Calculated properties

Formula	Symmetry	Case	Theory	Remark	Result
Sr4Pd8Bi3Sb	Fmm2	-3% biaxial strain in the (010) plane	PET-OMAD-S (machine-learned potential)	-	strain-induced change in total energy 13.65 meV/atom; avg. in-plane stress (+ = tension) -3.104 GPa
LuScMn4C4	F222	+1.2% biaxial strain in the (001) plane	PET-MAD-S 1.6 (machine-learned potential)	-	strain-induced change in total energy 2.952 meV/atom; avg. in-plane stress (+ = tension) 3.724 GPa
AgAlS2	P3m1	+1.5% shear strain between [1-100] and [0001]	PBEsol	-	strain-induced change in total energy 0.305 meV/atom; stress in shear 0.368 GPa
monoclinic SrTa2O6	C2/m	+0.5% biaxial strain in the (100) plane	r2SCAN	-	strain-induced change in total energy 0.354 meV/atom; avg. in-plane stress (+ = tension) 1.003 GPa
orthorhombic VFe2C	Pna21	-2.25% uniaxial strain along [100], other dimensions held	SevenNet-0 (machine-learned potential)	-	strain-induced change in total energy 4.753 meV/atom; uniaxial tensile stress (negative in compression) -6.856 GPa
hexagonal Ba2TlPCl2	P-6m2	-2.25% uniaxial strain along [1-100]	rev-vdW-DF2	-	strain-induced change in total energy 1.694 meV/atom; uniaxial tensile stress (negative in compression) -0.665 GPa
orthorhombic LaTaO4	Cmc21	+3% uniaxial strain along [100], other dimensions held	r2SCAN	-	strain-induced change in total energy 14.14 meV/atom; uniaxial tensile stress (negative in compression) 10.96 GPa
cubic BaSrNiSbO6	F-43m	+2% biaxial strain in the (001) plane, other dimensions held	PBEsol	-	strain-induced change in total energy 9.977 meV/atom; avg. in-plane stress (+ = tension) 6.483 GPa
rhombohedral ordered Mg0.25Cd0.75S0.5Se0.5	R3m	+2% biaxial strain in the (0001) plane	r2SCAN	-	strain-induced change in total energy 6.448 meV/atom; avg. in-plane stress (+ = tension) 2.551 GPa
InGa5B2P8	R3m	-1.6% uniaxial strain along [0001]	PBEsol	-	strain-induced change in total energy 3.039 meV/atom; uniaxial tensile stress (negative in compression) -3.126 GPa
tetragonal Sc3Ni2Ag	P4/mmm	-2.4% biaxial strain in the (100) plane	PET-OMAD-S (machine-learned potential)	-	strain-induced change in total energy 8.528 meV/atom; avg. in-plane stress (+ = tension) -3.406 GPa
monoclinic Si2GeC3	Cm	-1.6% biaxial strain in the (100) plane	r2SCAN	doubtful	strain-induced change in total energy 10.66 meV/atom